First-principles data

Calculations on Cr<sub>2</sub>TiO<sub>8</sub> in C2/m, no. 12 with r2SCAN+rVV10 yield a theoretical E<sub>g</sub> of 1.80 eV.
With r2SCAN, we obtain for Tc<sub>6</sub>Ni<sub>3</sub>Pd<sub>5</sub> in P-6, no. 174 a shear modulus G of 105 GPa and an E of 275 GPa.
Calculations on half-Heusler HfRhAs(331) in F-43m, no. 216 with r2SCAN (remark: may be polar) yield a surface energy per unit area of 1.99 J m⁻².
With r2SCAN+D4, we obtain for Pt<sub>2</sub>Ag in P-3m1, no. 164 a shear modulus G of 63 GPa and an E of 171 GPa.
Calculations on the point defect H<sub>i</sub> in NaNbO<sub>2</sub> in P6<sub>3</sub>/mmc, no. 194 with r2SCAN, against HSE06's band edges yield a donor CTL below the CB minimum of 0.92 eV, an E<sub>A</sub> − E<sub>V</sub> of 1.62 eV and a depth ΔE of the deepest defect level from the closer of E<sub>c</sub> and E<sub>v</sub> of 0.92 eV.
With HSE06+D3, we obtain for TlPbCdIn<sub>5</sub>(OH)<sub>16</sub>F<sub>8</sub> in P-1, no. 2 a crystal density of 4.99 g/cc.
Calculations on Sr<sub>3</sub>Nb<sub>2</sub>O<sub>7</sub>(103) in I4/mmm, no. 139 with r2SCAN+rVV10 yield a surface energy per unit area of 1.31 J m⁻².
With r2SCAN, we obtain for Ti9In3O2 in C2/m a volume per atom of 15.7 Å^3/atom.